F-terminated m-HfO₂(1̄11) (18.3 F nm⁻²), C atom (bonded to O and Co; C-O 1.14 Å, C-Co 1.80 Å; one of 5 alike) of intact adsorbed dicobalt hexacarbonyl tert-butylacetylene, coverage = 0.76/nm2 / r2SCAN ΔSCF on r2SCAN+rVV10 geometries (remark: its lab check passed, but had no case like this; the surface is metastable, as it has a lower form; a bond of the surface opens; less sure, as electrons probably drifted into a level that the hole pulls down) / C 1s binding energy (referenced to the vacuum level of the adsorbate-free surface, calibrated to one measured line): 293.21 eV